Calculations on a nitrogen dopant on an oxygen site (N_{O}) in quartz (silica) (space group P3221) (charge 0, spin 1/2, about C1 symmetry, nucleus: O with 2 Si at 1.61 Å, 2.79 Å from the atom with the most spin) with HSE06 yield an a_iso(¹⁷O) of 1.03 MHz, a uniaxial hyperfine constant b of the oxygen-17 nucleus (A∥ = a + 2b) of -0.63 MHz, a nuclear quadrupole coupling constant of ¹⁷O of -5.34 MHz, an asymmetry parameter η of 0.23, a spin-up minus spin-down electron count in the atom's Voronoi cell of 0.002 electrons and a p-orbital spin population in the atom's PAW sphere of 0.002 electrons.

Calculations on a chromium dopant on a hafnium site (Cr_{Hf}) in m-hafnium oxide (charge -2, spin 2, about C1 symmetry, nucleus: O with 3 Hf at 2.06 to 2.15 Å, 2.71 Å from the atom with the most spin) with HSE06 yield an a_iso(¹⁷O) of -4.92 MHz, a uniaxial hyperfine constant b of the oxygen-17 nucleus (A∥ = a + 2b) of -0.79 MHz, a spin-up minus spin-down electron count in the atom's Voronoi cell of 0.023 electrons, a l = 0 projected spin population in the atom's PAW sphere of 0.002 electrons and a p-orbital spin population in the atom's PAW sphere of 0.008 electrons.

Calculations on an oxygen dopant on an arsenic site (O_{As}) in ZB gallium arsenide (charge 0, spin 1/2, about C3v symmetry, nucleus: O with 3 Ga at 2.01 Å, part of the defect, 3.03 Å from the atom with the most spin) with r²SCAN on HSE06 geometries (remark: this charge is never the stable one; in a test radical the isotropic part was over 25% off the all-electron value) yield an a_iso(¹⁷O) of -138 MHz and a uniaxial hyperfine constant b of the oxygen-17 nucleus (A∥ = a + 2b) of -6.33 MHz.

Calculations on a lanthanum dopant on a zirconium site (La_{Zr}) in monoclinic zirconia (charge +2, spin 3/2, about C1 symmetry, nucleus: O with 1 O at 2.10 Å and 4 Zr at 2.22 to 2.45 Å, 7.07 Å from the atom with the most spin) with PBEsol on HSE06 geometries (remark: a lower, rearranged state exists) yield an a_iso(¹⁷O) of -17.0 MHz, a uniaxial hyperfine constant b of the oxygen-17 nucleus (A∥ = a + 2b) of -20.4 MHz, a nuclear quadrupole coupling constant of ¹⁷O of -5.79 MHz and a spin-up minus spin-down electron count in the atom's Voronoi cell of 0.394 electrons.

Calculations on an aluminum–oxygen divacancy (V_{Al}–V_{O}) in theta-alumina (charge +2, spin 3/2, on the Al site with 4 O at a mean 1.77 Å and the O site with 3 Al at a mean 1.83 Å, about Cs symmetry, nucleus: O with 3 Al at 1.80 to 1.94 Å, 2.98 Å from the atom with the most spin, mean of 2 alike) with PBEsol on HSE06 geometries (remark: the ground state is unsure) yield an a_iso(¹⁷O) of -7.01 MHz, a uniaxial hyperfine constant b of the oxygen-17 nucleus (A∥ = a + 2b) of -22.0 MHz, a nuclear quadrupole coupling constant of ¹⁷O of -4.98 MHz and a spin-up minus spin-down electron count in the atom's Voronoi cell of 0.418 electrons.

Calculations on the nitrogen-vacancy pair (N_{O}–V_{O}) in rutile germanium dioxide (charge +2, spin 1/2, about C2v symmetry, nucleus: O with 3 Ge at 1.76 to 1.90 Å, 2.99 Å from the atom with the most spin, mean of 2 alike) with r²SCAN on HSE06 geometries (remark: in a test radical the isotropic part was over 25% off the all-electron value) yield an a_iso(¹⁷O) of 1.06 MHz and a uniaxial hyperfine constant b of the oxygen-17 nucleus (A∥ = a + 2b) of -0.12 MHz.

With DD-PBE0 on HSE06 geometries, we obtain for a nitrogen interstitial (N_{i}) in monoclinic InGaZnO4 (IGZO) (space group P2/m) (Ga and Zn ordered in rows, charge +2, spin 1/2, about Cs symmetry, nucleus: O with 1 N at 1.33 Å, 1 Ga at 2.09 Å and 2 In at 2.37 to 2.39 Å, 1.33 Å from the atom with the most spin) an a_iso(¹⁷O) of -19.3 MHz, a uniaxial hyperfine constant b of the oxygen-17 nucleus (A∥ = a + 2b) of -31.4 MHz, a nuclear quadrupole coupling constant of ¹⁷O of -11.0 MHz and a spin-up minus spin-down electron count in the atom's Voronoi cell of 0.164 electrons.

With r²SCAN on HSE06 geometries, we obtain for N on O's site in wurtzite ZnO (space group P63mc) (charge +2, spin 1/2, about Cs symmetry, nucleus: O with 4 Zn at 1.96 to 1.99 Å, 3.28 Å from the atom with the most spin, mean of 2 alike) (remark: this charge is never the stable one; in a test radical the isotropic part was over 25% off the all-electron value) an a_iso(¹⁷O) of -10.1 MHz and a uniaxial hyperfine constant b of the oxygen-17 nucleus (A∥ = a + 2b) of -3.62 MHz.

Calculations on a phosphorus dopant on a silicon site (P_{Si}) in orthorhombic Si2N2O (disilicon dinitride oxide) (space group Cmc21) (charge -2, spin 1/2, about C1 symmetry, nucleus: O with 1 Si at 1.62 Å and 1 P at 1.63 Å, 1.63 Å from the atom with the most spin) with HSE06 (remark: this charge is never the stable one) yield an a_iso(¹⁷O) of -6.42 MHz, a uniaxial hyperfine constant b of the oxygen-17 nucleus (A∥ = a + 2b) of -9.89 MHz, a nuclear quadrupole coupling constant of ¹⁷O of -5.35 MHz, an asymmetry parameter η of 0.57, a spin-up minus spin-down electron count in the atom's Voronoi cell of 0.061 electrons and a l = 0 projected spin population in the atom's PAW sphere of 0.001 electrons.

Calculations on an aluminum dopant on a lanthanum site (Al_{La}) in hexagonal lanthanum oxide (charge +1, spin 1/2, about Cs symmetry, nucleus: O with 1 Al at 1.80 Å and 3 La at 2.53 to 2.72 Å, 3.01 Å from the atom with the most spin, mean of 2 alike) with PBEsol on HSE06 geometries yield an a_iso(¹⁷O) of -3.23 MHz, a uniaxial hyperfine constant b of the oxygen-17 nucleus (A∥ = a + 2b) of -10.1 MHz, a nuclear quadrupole coupling constant of ¹⁷O of -1.23 MHz and a spin-up minus spin-down electron count in the atom's Voronoi cell of 0.066 electrons.

With DD-PBE0 on HSE06 geometries, we obtain for the magnesium-vacancy pair (Mg_{In}–V_{In}) in bixbyite indium oxide (space group Ia-3) (charge 0, spin 1, on the In site with 6 O at a mean 2.18 Å and the In site with 6 O at a mean 2.19 Å, about C1 symmetry, nucleus: O with 3 In at 2.06 to 2.15 Å, 3.61 Å from the atom with the most spin) an a_iso(¹⁷O) of -2.60 MHz, a uniaxial hyperfine constant b of the oxygen-17 nucleus (A∥ = a + 2b) of -2.52 MHz, a nuclear quadrupole coupling constant of ¹⁷O of 5.86 MHz and a spin-up minus spin-down electron count in the atom's Voronoi cell of 0.026 electrons.

Calculations on a boron dopant on a silicon site (B_{Si}) in hafnon (hafnium silicate) (charge +1, spin 1, about C2v symmetry, nucleus: O with 1 Si at 1.63 Å and 2 Hf at 2.07 to 2.39 Å, 2.82 Å from the atom with the most spin, mean of 2 alike) with r²SCAN on HSE06 geometries (remark: a lower, rearranged state exists; in a test radical the isotropic part was over 25% off the all-electron value) yield an a_iso(¹⁷O) of -5.04 MHz and a uniaxial hyperfine constant b of the oxygen-17 nucleus (A∥ = a + 2b) of -2.97 MHz.

With HSE06, we obtain for Ti on Hf's site in HfZrO4 (space group Pc) (polar orthorhombic phase, Hf and Zr in alternate (001) planes, charge -1, spin 1/2, about C1 symmetry, nucleus: O with 1 Ti at 2.03 Å and 2 Zr at 2.03 to 2.15 Å, 2.03 Å from the atom with the most spin) an a_iso(¹⁷O) of 3.30 MHz, a uniaxial hyperfine constant b of the oxygen-17 nucleus (A∥ = a + 2b) of -0.66 MHz, a nuclear quadrupole coupling constant of ¹⁷O of 1.52 MHz, an asymmetry parameter η of 0.72, a spin-up minus spin-down electron count in the atom's Voronoi cell of -0.003 electrons and a l = 0 projected spin population in the atom's PAW sphere of -0.001 electrons.

Calculations on a germanium dopant on a titanium site (Ge_{Ti}) in anatase titanium dioxide (space group I41/amd) (charge +1, spin 1/2, about Cs symmetry, nucleus: O with 1 Ge at 1.97 Å and 2 Ti at 2.09 to 2.30 Å, with the most spin) with DD-PBE0 on HSE06 geometries yield an a_iso(¹⁷O) of -43.8 MHz, a uniaxial hyperfine constant b of the oxygen-17 nucleus (A∥ = a + 2b) of -123 MHz, a nuclear quadrupole coupling constant of ¹⁷O of -12.6 MHz and a spin-up minus spin-down electron count in the atom's Voronoi cell of 0.826 electrons.

Calculations on a vacancy of Y in cubic Y2O3 (space group Ia-3) (charge +1, spin 1, on the Y site with 6 O at a mean 2.28 Å, about C1 symmetry, nucleus: O with 4 Y at 2.29 to 2.31 Å, 6.38 Å from the atom with the most spin, mean of 2 alike) with DD-PBE0 on HSE06 geometries (remark: the state is in doubt) yield an a_iso(¹⁷O) of -1.52 MHz, a uniaxial hyperfine constant b of the oxygen-17 nucleus (A∥ = a + 2b) of -1.46 MHz, a nuclear quadrupole coupling constant of ¹⁷O of 0.94 MHz and a spin-up minus spin-down electron count in the atom's Voronoi cell of 0.015 electrons.

Calculations on a magnesium-site vacancy (V_{Mg}) in cubic MgO (magnesium oxide) (space group Fm-3m) (charge +2, spin 2, about D4h symmetry, nucleus: O with 6 Mg at 2.08 to 2.14 Å, 2.94 Å from the atom with the most spin, mean of 8 alike) with PBEsol on HSE06 geometries (remark: HSE06, which gave the structure, may spread the hole too far; not a gapped ground state in this method) yield an a_iso(¹⁷O) of -0.27 MHz, a uniaxial hyperfine constant b of the oxygen-17 nucleus (A∥ = a + 2b) of -1.42 MHz, a nuclear quadrupole coupling constant of ¹⁷O of -0.58 MHz and a spin-up minus spin-down electron count in the atom's Voronoi cell of 0.042 electrons.

With PBEsol on HSE06 geometries, we obtain for a chromium dopant on a gallium site (Cr_{Ga}) in beta-gallium oxide (space group C2/m) (charge +1, spin 1, on the Ga site with 6 O at a mean 2.00 Å, about Cs symmetry, nucleus: O with 2 Ga at 1.86 to 2.01 Å and 1 Cr at 1.88 Å, 1.88 Å from the atom with the most spin, mean of 2 alike) an a_iso(¹⁷O) of 1.60 MHz, a uniaxial hyperfine constant b of the oxygen-17 nucleus (A∥ = a + 2b) of 1.97 MHz, a nuclear quadrupole coupling constant of ¹⁷O of 3.66 MHz and a spin-up minus spin-down electron count in the atom's Voronoi cell of 0.020 electrons.

With r²SCAN on HSE06 geometries, we obtain for Al on Ti's site in tetragonal SrTiO3 (space group I4/mcm) (charge +1, spin 1, about C1 symmetry, nucleus: O with 1 Al at 1.87 Å, 1 Ti at 2.04 Å and 4 Sr at 2.76 to 2.81 Å, 2.58 Å from the atom with the most spin) (remark: some of the distortion may be the host's own; in a test radical the isotropic part was over 25% off the all-electron value) an a_iso(¹⁷O) of -19.6 MHz and a uniaxial hyperfine constant b of the oxygen-17 nucleus (A∥ = a + 2b) of 10.6 MHz.